Calculated properties

Calculations on conduction electrons in Ge2 Li4 N6 Sr3 (C2/m) with HSE06 with spin–orbit coupling yield a (PF/τ)_max (300 K, abs(S) ≥ 100 μV/K) of 7.9 ×10¹⁰ W/(m K² s).